First-principles data

We ran LAK on r²SCAN geometries on an O atom (bonded to 2 In and 1 Ga; 3.38 Å from the defect) at an O vacancy holding one H (charge -1; as H on metal; the missing O was bonded to 1 In, 1 Ga and 1 Zn; nearest metals In at 1.5 Å, Ga at 1.6 Å, Ga at 2.6 Å, Ga at 3.5 Å and Ga at 3.6 Å) in InGaZnO4 in the amorphous phase (remark: such values missed their lab check; a learned potential made the glass; the structure isn't a minimum in HSE06; metals trap two of the electrons, and in HSE06 such forms are almost never as stable as charge +1) and found that its ¹⁷O quadrupole coupling constant (C_Q) is 4.54 MHz.
When (dimethylamino)trimethylsilane adsorbed on amorphous Si2N2O with 1.7 NH2, 3.4 OH and 3.4 NH per nm² (1.18 nm² cell, gas at 10 Pa) is calculated with transition-state theory on ωB97M-V//r²SCAN+rVV10 (remark: not checked against measurements; one patch of a glass that a learned potential made; the slab has a lower form), the log10 θ_mol,eq (fractional, non-reactive) at 250 °C is -6.8.
When a Zn_Ga center in hexagonal gallium mononitride (charge 0, spin 1/2, about Cs symmetry, nucleus: Ga with 4 N at 1.93 to 1.95 Å, 1.95 Å from the atom with the most spin) is calculated with r²SCAN on HSE06 geometries (remark: the isotropic part lacks core polarization; in a test radical the isotropic part was over 25% off the all-electron value), the isotropic hyperfine parameter a(⁶⁹Ga) is -61.6 MHz and the b(⁶⁹Ga) (axial hf term, A∥ = a + 2b) is 1.07 MHz.
We ran DFT (r2SCAN) on N substituting for Te at an intrinsic stacking fault (ISF) on (111) in zinc telluride (space group F-43m, no. 216) (charge -1) (remark: not checked against measurements) and found that its dopant segregation energy at the site closest to the fault plane, taken from the side of the polar fault with the lower dopant energy, negative values meaning segregation is favored is 0.066 eV and its dopant segregation energy at the most favorable site near the fault, taken from the side of the polar fault with the lower dopant energy, negative values meaning segregation is favored is 0.034 eV.
We ran r²SCAN+rVV10 on SiPh(OMe)3 adsorbed on α-cristobalite SiO2(101) with 2.4 OSiMe3 and 2.4 OH per nm² (coverage 0.61 per nm², intact) (remark: one of several forms of this termination) and found that its deformation energy of the substrate is 0.24 eV, its molecular deformation energy on adsorption is 0.09 eV, its interaction energy of the deformed adsorbate and surface is -1.19 eV and its non-local van der Waals contribution to the adsorption energy is -0.64 eV.
When Ba-alloyed SrTiO3 perovskite with 3 Ba on the Sr sublattice per 4 formula units (lowest arrangement found, (001) film at +2% biaxial strain, space group Pmm2, pseudocubic axes a ≤ b, single domain at 0 K and fixed strain) is calculated with DFT (PBEsol) (remark: the same calculation in r2SCAN+rVV10 missed its lab check; for one orientation of the dopants; the cell is polar, so this may be a frozen ferroelectric's response; omits the quantum motion that keeps real SrTiO3 non-polar), the directionally averaged static relative permittivity εr is 65.1, the static dielectric constant εs normal to the film plane is 121, the static dielectric constant along a is 37.4, the εb(0) is 37.4 and the static relative permittivity along the c axis is 121.
When the reaction SiCl2OC(CH3)(CHC(CH3)(O))* → acac* + SiCl2* on Si-terminated CoSi2(111) (acac: acetylacetonate) is calculated with harmonic transition-state theory on r²SCAN+rVV10//rev-vdW-DF2 (remark: the same calculation in rev-vdW-DF2 missed its lab check on barriers), the log10 of the forward rate coefficient in s⁻¹ at 200 °C is 6.0, the log10 of the forward rate coefficient in s⁻¹ at 300 °C is 7.5, the log10 of the forward rate coefficient in s⁻¹ at 400 °C is 8.6 and the log10 of the reverse rate coefficient in s⁻¹ per surface site at 300 °C, for unit coverages of the reacting species is 10.4.
When CCCC_ads on ruthenium (10-11) is calculated with rev-vdW-DF2 (remark: this method missed its lab check), the ΔE_form (ref. CH4(g) and H2(g)) is 5.34 eV.
When the reaction Al(CH3CH(CH2)CH3)2(Cp)* → Al(CH3CH(CH2)CH3)2* + (Cp)* on Al/Ni-terminated NiAl(110) is calculated with rev-vdW-DF2 (remark: this method puts whole depositions too far uphill), the energy of reaction with all species adsorbed separately is -0.69 eV.
When one scandium atom on free-standing monolayer 1H-WSe2 with one tungsten vacancy is calculated with HSE06+rVV10 on r²SCAN+rVV10 geometries (remark: not checked against measurements; a trap on the path costs more to leave; from below, a trap on the path costs more to leave; leaving the opening costs more; this method shows no barrier at that structure), the Ea for penetration of the sheet from above, from the landing site is -0.06 eV and the permeation barrier through the sheet from the lower side, relative to the adsorption site where the atom lands is -0.06 eV.
When Cd on Si's site in diamond cubic Si (space group Fd-3m) (charge -1, spin 1/2, about Cs symmetry, nucleus: Si with 4 Si at 2.36 Å, 3.72 Å from the atom with the most spin, mean of 2 alike) is calculated with DD-PBE0 on HSE06 geometries (remark: sensitive to the k-mesh; the isotropic part lacks core polarization), the ²⁹Si Fermi contact term is -19.2 MHz and the A_dip(²⁹Si) (A∥ = A_iso + 2A_dip) is -4.66 MHz.
When interstitial N next to interstitial O in 4H-SiC (space group P63mc) (4H polytype, charge +2, spin 1/2, about Cs symmetry, nucleus: C with 4 Si at 1.77 to 1.91 Å, 2.78 Å from the atom with the most spin, mean of 2 alike) is calculated with DD-PBE0 on HSE06 geometries, the ¹³C isotropic hyperfine parameter a_iso is 17.0 MHz, the dipolar part of the ¹³C hyperfine interaction, (A∥ − A_iso)/2 is 2.89 MHz and the N↑ − N↓ in the atom's Voronoi cell is 0.026 electrons.
When the reaction SiHI* → SiH* + I* on Ru/Si-terminated CsCl-type RuSi(110) is calculated with rev-vdW-DF2 (remark: this method missed its lab check; the saddle is mainly another motion than the bond's breaking), the activation energy from the adsorbed reactant is 0.04 eV.
We ran rev-vdW-DF2//r²SCAN+rVV10 on the reaction O-H* + ZrCp(NMe2)3 → O-Zr(NMe2)3* + CpH (first ligand exchange) on hydroxylated monoclinic ZrO2(-111), with 4.5 bridging OH per nm² (1.33 nm² cell) (remark: not checked against measurements; a more strongly bound state lies off this path) and found that its pre-reaction adsorption energy, negative when bound is -1.03 eV.
When the gas-phase reaction Ge(NEt2)4 → GeH(NEt2)3 + EtN=CHMe is calculated with transition-state theory on ωB97M(2)//PBE0-D3(BJ) (remark: not checked against measurements), the log10 k_uni (s⁻¹) in the high-pressure limit at 200 °C is -19.4, the log10 k_uni (s⁻¹) in the high-pressure limit at 300 °C is -13.7 and the log10 k_uni (s⁻¹) in the high-pressure limit at 400 °C is -9.6.
We ran DFT (r2SCAN) on an O atom (bonded to 3 In and 1 Ga; 3.43 Å from the defect) at an O vacancy (charge 0; the missing O was bonded to 2 In and 1 Ga; nearest metals Ga at 1.6 Å, In at 1.9 Å, In at 2.4 Å, Ga at 3.0 Å and Ga at 3.4 Å) in amorphous In-Ga oxide (In:Ga = 1:2) (remark: such values missed their lab check; a learned potential made the glass; the sign means little, as η is near 1) and found that its ¹⁷O quadrupole coupling constant (C_Q) is -2.25 MHz and its EFG asymmetry parameter η is 0.98.
When a surface Si atom (bonded to 4 Ni and Si, and to S of the adsorbate; level with the adsorbate-free surface's top heavy atom) beside intact adsorbed thiophene on bare NiSi(010), in the setting Pnma, whose b is the shortest axis (coverage 0.89 per nm²) is calculated with r²SCAN ΔSCF on r²SCAN+rVV10 geometries (remark: its lab check passed, but had no case like this; the thin slab distorts; the surface is metastable, as it has a lower form), the binding energy Eb of the silicon 2p3/2 level with respect to the Fermi energy after calibration to one experimental line is 99.59 eV, the XPS chemical shift of Si 2p3/2 from the substrate component is 0.03 eV, the initial-state part of BE(Si 2p3/2) − BE(substrate Si 2p3/2) is 0.07 eV and the relaxation contribution to the Si 2p3/2 chemical shift with respect to the substrate peak is -0.04 eV.
We ran RPBE//rev-vdW-DF2 on *Al(CH3)3F → *Al(CH3)3 + *F on Al3Ti(110) (Al-terminated) (remark: this method puts whole depositions too far uphill) and found that its energy of reaction with all species adsorbed separately is 0.38 eV.
When the reaction ScBr* + 2 F* → Sc vacancy + ScF2Br(g) at a top Sc atom (originally bonded to 5 F) on 5-coordinated surface site of ScF3 (100) (1.62 nm² cell) is calculated with r²SCAN+rVV10 (remark: not checked against measurements; the vacancy's form may be peculiar to r2SCAN+rVV10), the E_des(etch product) is 5.51 eV.
When HF adsorption on AlN(0001) covered by OH on 0.75 and H2O on 0.25 of the top Al atoms (coverage 1.00 per nm², intact) is calculated with RPBE-D3//r²SCAN+rVV10 (remark: not checked against measurements; the slab has an unscreened polarization field; the surface is metastable, as it has a lower form; at best metastable, as a reacted form is lower in r2SCAN+rVV10), the ΔE_ads (negative means binding) is -0.70 eV.
We ran ωB97M-V//r²SCAN+rVV10 on the reaction N-H* + APTES → N-Si(OEt)2(C3H8N)* + EtOH (APTES = (3-aminopropyl)triethoxysilane) on amorphous Si3N4, surface groups: 4.3 NH2/nm² + 4.3 NH/nm² (1.16 nm² cell) (remark: r2SCAN+rVV10 missed its lab check on barriers; a higher saddle may lie on the way; its edge-sharing tetrahedra may be unusually reactive; one patch of a glass that a learned potential made; the slab has a lower form) and found that its apparent activation energy relative to the separated reactants is 0.14 eV.
When ZrO2:Sc (Pca2₁, 6.25% cation-site substitution, 1.56% of O sites vacant for charge balance) ((111) film at +3% biaxial strain, one quasi-random Zr30Sc2O63 cell, uniform polarization reversal with oxygen crossing the cation planes, through Pbcm) is calculated with r²SCAN+rVV10 (remark: not checked against measurements; the polar phase is strongly distorted), the polarization reversal barrier is 159.6 meV per formula unit, the ΔE between final and initial polarization states, E_final − E_initial, with dopants kept on their original sites is -4.5 meV per formula unit, the Psp (half the switching charge along c) is 75.7 μC/cm² and the spontaneous polarization in the film thickness direction is 42.4 μC/cm².
We ran rev-vdW-DF2 on the transition state of boron in-diffusion at the aluminum-terminated RuAl(100) surface (1.4 B atoms/nm², between its most stable site on the surface and that up to 2.15 Å deep) and found that its vertical offset of B above the highest atoms of the clean substrate is -1.57 angstrom, its nearest-neighbor B–Ru distance is 1.92 angstrom, its nearest-neighbor B–Al distance is 1.98 angstrom and its net charge on boron (Bader partitioning) is -0.60 e.
When electron-impact ion-pair formation from gas-phase SnHF2 giving SnF2⁺ and H⁻ is calculated with ωB97M-V//ωB97X-D3(BJ) (remark: not checked against measurements), the minimum energy thermochemically required for the reaction at 0 K is 11.10 eV.